| Compound | Space group | Theory | Result |
|---|---|---|---|
| orthorhombic yttrium fluoride | - | hybrid DFT (HSE06) | calculated E_g (direct) 10.26 eV; calculated E_g (with SOC) 10.26 eV |
| K3MoF8 | C2/c | r2SCAN+U | mean atoms-in-molecules (AIM) charge on K 0.91 e; mean atoms-in-molecules (AIM) charge on Mo 2.98 e; mean atoms-in-molecules (AIM) charge on F -0.71 e |